Simulation summary

With r2SCAN meta-GGA, we obtain for cadmium(II) sulfide [P63mc, #186] (B4 structure, fully relaxed (pure) shear in the (0001)[2-1-10] system) a shortest Cd-S distance (among the unstrained crystal's neighbours, at the highest stress) of 2.53 Å and a longest Cd-S distance (among the unstrained crystal's neighbours, at the highest stress) of 2.59 Å.
With r2SCAN meta-GGA, we obtain for interstitial C near the interface of Al2O3 on 4H-SiC(0001) (2.8 Å into the amorphous Al2O3 from interface 1, the Si face, (0001), of 4H-SiC against Al2O3, bonded to 1 Al + 2 O at charge +2, bonded to 2 Al + 1 H + 1 O at charge -2) (remark: one site in one model; the glass itself may hold the carrier; its rebonding leaves an atom further out short of a bond; the defect moves or rebonds away from this site; the same calculation in HSE06 missed its lab check) a transition level above valence band of 4H-SiC (-1/-2) of 2.44 eV.
Calculations on a Co atom (in C6H5CoO; bonded to 6 C, and to 4 Cu of the surface) of the adsorbed product of the step CoCp(CO)2 → Co(C5H5)(CO)* + CO* on bare Cu(100) surface (surface coverage 0.99 nm⁻²) with PBEsol ΔSCF on r2SCAN+rVV10 geometries (remark: its lab check passed, but had no case like this; its calibration, in a metal, may not carry over; the product may have lower forms; less sure for a transition metal in a compound) yield a core-level Co 2p3/2 binding energy (from the Fermi level, calibrated to one measured line) of 778.74 eV.
Calculations on wet-chemical oxidation of the Ge-Ge bond in the germanium model cluster Ge(OH)3-GeH3 by aqueous H2O2 containing HF (stepwise oxidation, alternative to the lowest path found, 3 added explicit waters, 1 M preassembled etchant) with r2SCAN-D4/SMD//B3LYP-D4 (remark: this method missed its lab check; rough, as a constrained structure stands in for a saddle; ωB97M-V's barriers for Ge and SiGe are far above those from measured etch rates) yield a Gibbs energy barrier at 25 °C (largest rise from the reactants or any minimum reached first) of 75.6 kJ/mol.